First-principles data

crystal	symmetry	case	method	remark	result
ZrIn2Al	I-4m2	-	AM05	-	lowest optical-branch frequency at the BZ center (negative for an imaginary mode) 81.71 cm-1
Ag2ZnPbTe4	I-42m	-	MACE-MPA-0 (machine-learned potential)	-	lowest optical-branch frequency at the BZ center (negative for an imaginary mode) 30.48 cm-1
Mg2Hg3Se3Te2	R3m	+3% biaxial strain in the (0001) plane, other dimensions held	GGA-PBEsol	-	lowest optical-branch frequency at the BZ center (negative for an imaginary mode) 18.01 cm-1
MgZn2O3	P3m1	+1% biaxial strain in the (0001) plane	GGA-PBEsol	-	lowest optical-branch frequency at the BZ center (negative for an imaginary mode) 81.95 cm-1; mean phonon thermal conductivity κph at a temperature of 300 K 33.80 W/m-K; κph(300 K) perpendicular to the c axis 37.14 W/m-K; c-axis lattice thermal conductivity at 300 K 27.11 W/m-K; κl,avg (300 K, no isotope scattering) 36.29 W/m-K
Ag2CuSbSe4	I-42m	-	PET-OMat-S (machine-learned potential)	-	lowest optical-branch frequency at the BZ center (negative for an imaginary mode) 40.74 cm-1; mean phonon thermal conductivity κph at a temperature of 300 K 0.994 W/m-K; κph(300 K) perpendicular to the c axis 0.995 W/m-K; c-axis lattice thermal conductivity at 300 K 0.993 W/m-K; κl,avg (300 K, no isotope scattering) 0.997 W/m-K
CaHgNi4	F-43m	-	r²SCAN	doubtful: the cells may be in different spin or electronic states, so their differences needn't come from the stated change	lowest optical-branch frequency at the BZ center (negative for an imaginary mode) 95.35 cm-1
Zr2Si2TeSe	P4mm	+2% biaxial strain in the (110) plane	GGA-PBEsol	-	lowest optical-branch frequency at the BZ center (negative for an imaginary mode) 85.68 cm-1
Hg5SSeTe3	R3m	+2% uniaxial strain along [0001], other dimensions held	GGA-PBEsol	-	lowest optical-branch frequency at the BZ center (negative for an imaginary mode) 15.83 cm-1
BaIn2Ga2	I4/mmm	+3.6% biaxial strain in the (110) plane, other dimensions held	HSE	-	lowest optical-branch frequency at the BZ center (negative for an imaginary mode) 33.78 cm-1
KAg2SbSe4	I-42m	+1% biaxial strain in the (100) plane	MACE-MPA-0 (machine-learned potential)	-	lowest optical-branch frequency at the BZ center (negative for an imaginary mode) 16.55 cm-1
PbNb2O6	C2/m	+3% biaxial strain in the (001) plane, other dimensions held	MACE-MPA-0 (machine-learned potential)	-	lowest optical-branch frequency at the BZ center (negative for an imaginary mode) 40.15 cm-1
Na2MgI4	I4/mmm	-	GGA-PBEsol	-	lowest optical-branch frequency at the BZ center (negative for an imaginary mode) -65.50 cm-1; relative permittivity εr (electronic contribution, averaged over directions) 3.646; directionally averaged long-wavelength refractive index 1.909; birefringence n∥ − n⊥ relative to the optic axis -0.029
Si3C2	Cm	+1.6% biaxial strain in the (001) plane	MEAM (force field)	doubtful: it relaxed to a cell whose proportions differ from the given one's by over 8%	lowest optical-branch frequency at the BZ center (negative for an imaginary mode) -282.5 cm-1
Ba2LaRuO6	R-3	+2% uniaxial strain along [11-20]	PET-OMat-S (machine-learned potential)	not the ground state	lowest optical-branch frequency at the BZ center (negative for an imaginary mode) 36.10 cm-1
SrMgGaAl2	Imm2	-	GGA-PBEsol	-	lowest optical-branch frequency at the BZ center (negative for an imaginary mode) 106.2 cm-1; electron-phonon coupling strength λ 0.258; electron mean free path λ (300 K) 14.19 nm
ordered Hf0.75Zr0.25N	Cmmm	-	GGA-PBEsol	-	lowest optical-branch frequency at the BZ center (negative for an imaginary mode) 119.1 cm-1; electron-phonon coupling strength λ 0.692; electron mean free path λ (300 K) 5.889 nm
Ga2Se2Te	R-3m	-	LDA	-	lowest optical-branch frequency at the BZ center (negative for an imaginary mode) -31.61 cm-1
SnGe5Se5Te	P3m1	at 1 GPa	HSE	-	lowest optical-branch frequency at the BZ center (negative for an imaginary mode) 34.98 cm-1
In2BiSbS6	Pmn2_1	-0.75% biaxial strain in the (100) plane	r²SCAN	-	lowest optical-branch frequency at the BZ center (negative for an imaginary mode) 24.03 cm-1
Cs2Rb2BeAsP	R3m	+1.5% biaxial strain in the (0001) plane	r²SCAN	-	lowest optical-branch frequency at the BZ center (negative for an imaginary mode) 30.03 cm-1
MgI2	R-3m	-	PET-MAD-S 1.6+D3(BJ) (machine-learned potential)	-	lowest optical-branch frequency at the BZ center (negative for an imaginary mode) 65.57 cm-1
Rb4HgSb2	R-3m	-	PET-OMAD-S+D3(BJ) (machine-learned potential)	-	lowest optical-branch frequency at the BZ center (negative for an imaginary mode) 39.95 cm-1; mean phonon thermal conductivity κph at a temperature of 300 K 0.630 W/m-K; κph(300 K) perpendicular to the c axis 0.664 W/m-K; c-axis lattice thermal conductivity at 300 K 0.563 W/m-K; κl,avg (300 K, no isotope scattering) 0.631 W/m-K
YSeI	Pmmn	-2% biaxial strain in the (001) plane	rVV10	-	lowest optical-branch frequency at the BZ center (negative for an imaginary mode) 39.53 cm-1
Ti2NbAl3	Cmmm	-	HSE	-	lowest optical-branch frequency at the BZ center (negative for an imaginary mode) 219.6 cm-1
MgHfAu2	Fm-3m	on the lattice of MgHfPd2	r²SCAN	-	lowest optical-branch frequency at the BZ center (negative for an imaginary mode) 85.82 cm-1
Ta3Ni	Pm-3n	-	GGA-PBEsol	-	lowest optical-branch frequency at the BZ center (negative for an imaginary mode) 90.81 cm-1; electron-phonon coupling strength λ 0.759; electron mean free path λ (300 K) 2.500 nm
CrAsS4	C2/m	-	r²SCAN+rVV10	-	lowest optical-branch frequency at the BZ center (negative for an imaginary mode) 124.8 cm-1
Ni2PtAl3	Cmmm	-	MACE-MPA-0 (machine-learned potential)	-	lowest optical-branch frequency at the BZ center (negative for an imaginary mode) 95.24 cm-1
La4O4TeS	Cmmm	+0.8% biaxial strain in the (100) plane	r²SCAN	-	lowest optical-branch frequency at the BZ center (negative for an imaginary mode) 44.74 cm-1; relative permittivity εr (electronic contribution, averaged over directions) 5.631; directionally averaged long-wavelength refractive index 2.373
ordered HfSe1.5Te0.5	P3m1	-	rVV10	-	lowest optical-branch frequency at the BZ center (negative for an imaginary mode) 20.61 cm-1
wurtzite BP	P6_3mc	+1.6% uniaxial strain along [11-20]	PET-OMat-S (machine-learned potential)	-	lowest optical-branch frequency at the BZ center (negative for an imaginary mode) 214.4 cm-1
L12 MnNi3	-	+1.6% biaxial strain in the (001) plane, other dimensions held	MACE-MPA-0 (machine-learned potential)	-	lowest optical-branch frequency at the BZ center (negative for an imaginary mode) 180.0 cm-1